scandium(III) selenide [P-3m1] was studied in PET-OMAD-S+D3(BJ) (machine-learned potential), where its bulk modulus B0 equals 48 GPa.